Calculated properties

amorphous phase of Ru80Al20, structure obtained by quenching the liquid
functional: LDA on PBEsol geometries
remark: one sample is partly crystalline; a learned potential made the glass
D(E_F): 0.90 states/(eV atom)

amorphous Si3N4, surface groups: 4.3 NH2/nm² + 4.3 NH/nm², reaction [C2H3O2]* + RuCpEt(CO)2 → [C2H3O2]Ru(C5H5)Et(CO)* + CO (RuCpEt(CO)2 = dicarbonyl(cyclopentadienyl)(ethyl)ruthenium) at a full inhibitor layer of acetic acid (bound by AcOH + NH2* → C2H3O2* + NH3; 4.3 per nm²), in-plane cell area 1.16 nm²
functional: ωB97M-V//r2SCAN+rVV10
remark: not checked against measurements; its edge-sharing tetrahedra may be unusually reactive; one patch of a glass that a learned potential made; the slab has a lower form
ΔE_rxn (separated reactants → adsorbed products): 0.70 eV

unimolecular decomposition of NbOCl(g) to NbO(g) and Cl(g)
functional: PBE0-D3(BJ)//ωB97X-D3(BJ)
remark: not checked against measurements
dissociation energy at 0 K: 4.41 eV

oxygen vacancy (V_O) in amorphous gallium zinc oxide with Ga:Zn = 2:1, model 1 (168 atoms/cell)
functional: HSE06 + transition-state theory with r2SCAN prefactors
remark: a learned potential made the glass; not checked against measurements
base-10 logarithm of the defect diffusivity in cm²/s at 100 °C in the +2 charge state: -28.5
base-10 logarithm of the defect diffusivity in cm²/s at 200 °C in the +2 charge state: -22.7
base-10 logarithm of the defect diffusivity in cm²/s at 300 °C in the +2 charge state: -19.0
base-10 logarithm of the defect diffusivity in cm²/s at 400 °C in the +2 charge state: -16.4

gaseous SeH⁻, singlet, anion of: selenium monohydride
functional: ωB97X-D3(BJ)
Se partial atomic charge (Hirshfeld): -0.94 e
H partial atomic charge (Hirshfeld): -0.06 e

Ga dangling bond back-bonded to three As atoms near the Al2O3/In0.5Ga0.5As(110) interface, d = 0.8 Å from interface 2 into In0.5Ga0.5As, lower In0.5Ga0.5As(110)/Al2O3 interface
functional: HSE06
remark: one site in one model; this method missed its lab check
a_iso (69Ga, atom with the most spin, q = 0): 1973.8 MHz

aqueous conversion of [Pb(C6H4O2)(H2O)2] (distorted seesaw, singlet, ligand bound by 2 phenolic O) to [Pb(C6H4O2)(H2O)] (trigonal pyramidal, singlet, ligand bound by 2 phenolic O), balanced by liquid water; ligand, in any protonation state: catecholate
functional: ωB97M-V/SMD//B3LYP-D4 with no outer waters
remark: not checked against measurements
standard Gibbs energy change at 25 °C: -5.6 kJ mol⁻¹

La2Rh2In in P4/mbm, #127, relaxed using the r2SCAN functional
functional: LAK
specific Sharvin conductance, (001) plane: 0.406 ×10¹⁵ S/m²
specific Sharvin conductance, (100) plane: 0.264 ×10¹⁵ S/m²
specific Sharvin conductance, (110) plane: 0.258 ×10¹⁵ S/m²
specific Sharvin conductance, (101) plane: 0.390 ×10¹⁵ S/m²
specific Sharvin conductance, (111) plane: 0.374 ×10¹⁵ S/m²

Si(001)-(2×1) surface terminated with hydrogen except at the reaction site, band of the symmetric Si-H stretch of SiH3 bonded to Ge (one mode per cell) at the reacting site after the step SiH4(g) → SiH3* + H* (at the two atoms of one dimer (bare Si and bare Ge)), 2.4 nm² per periodic cell
functional: rev-vdW-DF2
remark: the product may have lower forms
harmonic vibrational frequency: 2128 1/cm

reaction AlH2(Me-amd)* → AlH(Me-amd)* + H* on Al/Co-terminated CoAl(110), Me-amd: N,N'-dimethylacetamidinate
functional: harmonic transition-state theory on r2SCAN+rVV10//rev-vdW-DF2
remark: the same calculation in rev-vdW-DF2 missed its lab check on barriers; the slab's lower magnetic state isn't used
base-10 logarithm of the per-site reverse rate constant in s⁻¹ at 300 °C and unit coverages: 12.1
log₁₀ of the surface reaction probability per collision from the gas phase at 300 °C: 0.0

9R elemental lithium in R-3m, #166, relaxed using the r2SCAN functional
functional: PBEsol
Fermi velocity averaged over the Fermi surface: 8.30 ×10⁵ m/s

unimolecular decomposition of BClI(g) to BI(g) and Cl(g)
functional: r2SCAN-D4//ωB97X-D3(BJ)
remark: not checked against measurements
dissociation energy at 0 K: 4.11 eV